Simulation summary

Crystal	Method	Remark	Electron barrier [eV]	Hole barrier [eV]
Fm-3m TaN(100) on P4/mbm RbAlF4(100), fit 2	r2SCAN+rVV10 with HSE06 band edges	this method failed a lab check: a barrier's change between two metals on one substrate	1.79	7.87
P63/mmc Mg(10-11) on P42/mnm MnO2(110)	r2SCAN+rVV10 with HSE06 band edges	this method failed a lab check: a barrier's change between two metals on one substrate	0.0507	1.72
I41/amd Sn(110) on I-42d SiO2(100)	r2SCAN+rVV10 with HSE06 band edges	this method failed a lab check: a barrier's change between two metals on one substrate	2.96	4.86
FePd(100) (P4/mmm) on top of Ba3P2O8(01-15) (R-3m), lattice match 2	r2SCAN+rVV10 with HSE06 band edges	this method failed a lab check: a barrier's change between two metals on one substrate	2.23	4.83